First-principles data

r2SCAN on HSE06 geometries run on monoclinic HfO2 (P2_1/c, No. 14), Si atom occupying a Hf lattice site complexed with a Sr atom occupying a Hf lattice site, charge -1, spin 1/2, about C1 symmetry, nucleus: O with 3 Hf at 2.05 to 2.12 Å, 2.68 Å from the atom with the most spin (remark: this charge is never the stable one; in a test radical the isotropic part was over 25% off the all-electron value) finished: ¹⁷O A_iso = -5.94 MHz, electron–nuclear dipolar coupling constant T for ¹⁷O (A∥ = A_iso + 2T) = -3.79 MHz